Calculated properties

[r2SCAN meta-GGA] orthorhombic NbMoTi2O8 (C222, orthorhombic): formation energy = -2.88 eV/atom
[DFT (PBEsol)] orthorhombic In2AsPS6 (Pmmn, orthorhombic): hole mass (harmonic mean over directions) = 0.688 m_e, highest zone-centre vibration of the computed cell = 610.6 cm⁻¹, energy relative to the Imm2 order = -0.403 meV/atom
[r2SCAN meta-GGA] orthorhombic PbCd2SnSe4 (Pmmm, orthorhombic): volume = 25.6 Å³/atom
[optPBE-vdW] rhombohedral CdZn4S2Se3 (R3m, rhombohedral), biaxial ε∥ = -2.4%, (0001) plane: hole mass (harmonic mean over directions) = 0.275 m_e
[vdW-DF3-opt1] triclinic C18H10F2N2O4 (P-1, triclinic), 2 GPa: density of states within about 0.4 eV of the Fermi level = 0.077 states/eV per atom
[WC] monoclinic Cs2BaCd2Te4 (C2/m, monoclinic): computed band gap = 1.37 eV
[r2SCAN meta-GGA] hexagonal Hf3Zr3PtSb2 (P-62m, hexagonal), biaxial ε∥ = -0.5%, (11-20) plane: density of states within about 0.2 eV of the Fermi level = 0.542 states/eV per atom, energy relative to the unstrained cell = 0.749 meV/atom, mean in-plane stress, positive in tension = -1.138 GPa
[r2SCAN-L] orthorhombic TaRhCoPt (Pmmm, orthorhombic), -1% [001] uniaxial strain: net magnetic moment = 0.21 μB/atom